Simulation summary

The (001) surface of Rb2Cu(H2P2O7)2·2H2O [P-1] (ending in O over H, from the bulk band edges) was studied in DFT (r2SCAN), where its ionization energy equals 6.15 eV. Within DFT (r2SCAN), the (110) facet of ordered Ga1.75Al0.25O3 [P-1] (Ga3AlO8 termination above 4 Ga, from the bulk band edges) is found to have an ionization energy of 7.18 eV. The (110) surface of Cu3POSe3 [Cm] (ending in half a plane of Se over CuSe, from the bulk band edges) was studied in hybrid DFT (HSE06), where its ionization energy equals 5.48 eV. Within DFT (r2SCAN), the (001) facet of Ti2Pd2InBi [I-42d] (half a layer of Pd termination above Ti2InBi, from the bulk band edges) is found to have an ionization energy of 4.26 eV. The (001) facet of AgIn2SbTe2 [I-4m2] (half a layer of Ag termination above Te, from the bulk band edges) was studied in hybrid DFT (HSE06), where its ionization energy equals 5.10 eV. Within hybrid DFT (HSE06), the (001) facet of double perovskite Sr2CuTeO6 (half a layer of Sr termination above O, from the bulk band edges) is found to have an ionization energy of 4.52 eV. The (001) facet of Rb3SmP2S8 [P21] (Rb termination above S, from the bulk band edges) was studied in r2SCAN+rVV10 (remark: 4f levels left out), where its ionization energy equals 4.70 eV. Within DFT (r2SCAN), the (001) surface of GaTaO4 [C2/m] (ending in O over O and GaO, from the bulk band edges) is found to have an ionization energy of 7.31 eV. Within r2SCAN+U, the (101) surface of Sr2CoGe2O7 [P-421m] (ending in O (out of GeO) over Sr, O, O, Ge (out of GeO) and O, from the bulk band edges) is found to have an ionization energy of 4.91 eV. The (10-10) facet of hexagonal perovskite Ba5Nb4O15 (half a layer of O termination above Ba2NbO2, from the bulk band edges) was studied in hybrid DFT (HSE06), where its ionization energy equals 6.36 eV. Within r2SCAN+rVV10, the (001) facet of SrYAgSe3 [Cmcm] (half a layer of SrAgSe termination above Se, from the bulk band edges) is found to have an ionization energy of 4.96 eV. The (01-12) facet of Co2Sn3Te3 [R-3] (Te termination above Sn3Te2, from the bulk band edges) was studied in hybrid DFT (HSE06), where its ionization energy equals 4.86 eV.